Simulation summary

monoclinic Mg2Ag5 (201) (space group C2/c)
functional: r2SCAN
specific surface energy: 0.91 J m⁻²